DFT results

## Ag4TeS5 [P-1]
r2SCANh results
calculated least direct gap: 1.91 eV
calculated band gap with spin-orbit coupling: 1.65 eV
density: 4.71 g/cm³
energy above competing phases: 102 meV/atom

## FeMn3La2Si4 [P-4m2]
r2SCAN meta-GGA results
bulk modulus: 92 GPa

## In2GeTe [I-42d]
r2SCAN meta-GGA results
formation energy: -0.25 eV/atom

## KRbCO3 [C2/c], (100) surface
r2SCAN meta-GGA results
surface energy: 0.40 J/m2

## GaGeO3 [P-31m], nitrogen-for-oxygen substitution (N_O)
r2SCAN, against HSE06's band edges results
defect's donor level, below the conduction-band bottom: 3.45 eV
defect's deepest level, from the nearer band edge: 1.91 eV
defect's acceptor level, above the valence-band top: 2.02 eV
defect's classical barrier to capture: 0.31 eV
peak energy of the acceptor's emission: 1.08 eV

## AuZr3 [Pm-3m]
r2SCAN meta-GGA results
density: 9.35 g/cm³
energy above competing phases: 127 meV/atom
cohesive energy: 5.37 eV/atom
states at Fermi level: 1.60 per eV per atom

## Cu2PdHf [Pmmn]
r2SCAN meta-GGA results
density: 11.72 g/cm³
energy above competing phases: 50 meV/atom
cohesive energy: 4.97 eV/atom
states at Fermi level: 0.42 per eV per atom

## Ag3TeS [P-1]
r2SCAN+rVV10 results
remark: with most of the surface rearranged
elongation of the equilibrium shape: 1.05
flatness of the equilibrium shape: 1.353
share of the equilibrium shape on its main form of face: 18 %
mean surface energy of the equilibrium shape: 0.43 J/m²
formation energy of a 5 nm particle: 0.044 eV per atom
sphericity of the equilibrium shape: 0.91

## Ga2V4CN [P-3m1]
r2SCAN meta-GGA results
volume: 11.6 Å³/atom

## Ba2KI5 [P21/c]
r2SCAN+rVV10 results
calculated band gap: 4.08 eV

## Al8Sb7N [F-43m]
DFT (PBEsol) results
calculated band gap: 0.00 eV

## IrMnY [Imma], (001) surface
r2SCAN meta-GGA results
surface energy: 1.66 J/m2